Computed values

* bare Mo(110) surface, Mo atom (in ClMo; bonded to Cl, and to 4 Mo of the surface) of reacted MoCl5 (split into ClMo (on Mo) and 4 × Cl (on Mo)), coverage 0.89 per nm²: PBEsol ΔSCF on r2SCAN+rVV10 geometries (remark: its lab check passed, but had no case like this; other products may be lower; less sure for a transition metal in a compound) Mo 3d5/2 binding energy (referenced to the Fermi level, calibrated to one measured line) 227.35 eV, ΔBE(Mo 3d5/2) vs. the substrate peak -0.55 eV